HSE06+D3 gives C6H6GaIO2 in P-1, No. 2 a me* of 2.55 m_0.

DFT (r2SCAN) predicts that a nanosheet of WReSeS3 (remark: doubtful) has a vacuum work function of 4.25 eV.

hybrid DFT (HSE06) predicts that AgCuAlInS4 in I-4, No. 82 has a volume of 21.4 Å³/atom.

hybrid DFT (HSE06) gives BaLaCoRuO6 in I-4 (remark: doubtful) a calculated electronic band gap of 1.02 eV.

DFT (PBEsol) gives Pt7Ge2Si2 in P3m1, No. 156 an E_f of -0.36 eV atom⁻¹.

hybrid DFT (HSE06) predicts that ordered In0.2Al0.8As0.2Sb0.8 in Imm2, No. 44 has a calculated Eg^dir of 1.657 eV.

DFT (PBEsol) gives zirconium tungsten titanium carbide (Zr2WTi2C5) in R3m, No. 160 (R3m-type order, 25% pairs of dissimilar atoms) a volume of 11.0 Å³/atom.

HSEsol gives In3Al2BP6 in P3m1, No. 156 a calculated Eg^dir of 0.584 eV.